| crystal | theory | energy of formation [eV/atom] | measured |
|---|---|---|---|
| cubic perovskite BaMoO3 | r²SCAN+rVV10 | -2.72 | formation enthalpy = -1234 kJ/mol |